| crystal | symmetry | case | theory | remark | substitution energy [eV] |
|---|---|---|---|---|---|
| CuBSSe | I212121, No. 24 | Si substituting for B, 1 in 10 | HSE06 | doubtful: it includes the strain energy of another functional's geometry | 1.83 |
| AgZn2GaSe4 | Pm | Pb substituting for Ga, 1 in 4 | PBEsol | - | 0.89 |
| Mn2InTaO6 | R3, No. 146 | N substituting for O (site 1 of 2), 1 in 24 | r²SCAN+rVV10 | doubtful: it includes the strain energy of another functional's geometry | 3.43 |
| Sb2SSeTe | - | Sn substituting for Sb (site 4 of 6) in a sheet, 1 in 18 | SCAN+rVV10 | doubtful: it includes the strain energy of another functional's geometry | 0.27 |